First-principles data

Crystal; System; Theory; Remark; Result
an O vacancy with added 2 H near the interface of amorphous ZrO2 on amorphous SiO2; 0.3 Å into the amorphous ZrO2 from interface 1; TASK; "one site in one model; the passivant doesn't stay bonded at the defect; a nearby site is lower; a lower state of another sort isn't counted; an unsure charge correction; the same calculation in HSE06 missed its lab check"; (+4/+2) charge transition level above the VBM of amorphous ZrO2 2.37 eV
Al on Zr's site near the interface of amorphous ZrO2 on amorphous Al2O3; 1.3 Å into the amorphous ZrO2 from interface 1, at a site bonded to 7 O; HISS; "one site in one model; involves a charge at which the stack's own anions bond to each other; not converged with the cell's size; the same calculation in HSE06 missed its lab check"; "(+2/+1) charge transition level above the VBM of amorphous ZrO2 1.51 eV; (+1/-1) charge transition level above the VBM of amorphous ZrO2 2.29 eV"